When the (112̄0) surface plane of La₂NiCuO₆ (R3̄) (10.9-Å-thick slab) is calculated with r2SCAN, the work function is 5.7 eV.
We ran LDA on the (112̄0) surface plane of InGa₄N₂As₃ (R3m) (7.4-Å-thick slab) and found that its calculated smallest direct gap is 1.018 eV.
We ran SOGGA on Y4ScSe7 (Cm) and found that its density of states within about 0.4 eV of the Fermi level is 0.245 states/eV per atom.
When RuPd₃Ni₂ (P2/m) is calculated with r2SCAN, the density of states within about 0.4 eV of the Fermi level is 1.656 states/eV per atom, the shear modulus (Hill average) is 83.25 GPa, the Young's modulus (Hill average) is 221.1 GPa, the Poisson's ratio (Hill average) is 0.328, the longitudinal speed of sound in a polycrystal is 5.389 km/s and the transverse speed of sound in a polycrystal is 2.725 km/s.
When Ti5Co6Cu (Immm) is calculated with EAM (force field) (remark: doubtful: it relaxed to a cell whose proportions differ from the given one's by over 8%; without LO-TO splitting), the highest zone-center phonon frequency is 312 cm-1.
When the (110) surface plane of Rb₃CoH₆ (Fm3̄m) (8.9-Å-thick slab) is calculated with HISS+SOC, the ionization energy is 5.0 eV.
We ran PBEsol on a neutral oxygen-site vacancy (site 3 of 6) in La₂YScO₆ (Pm) (30-atom cell, chemical potentials of the pure elements) and found that its formation energy is 6.2 eV.
We ran MS-B86bl on a magnesium atom occupying a bismuth lattice site in PtPdAuBi (F4̄3m) (substitution level 1/8) and found that its density of states within about 0.4 eV of the Fermi level is 0.444 states/eV per atom.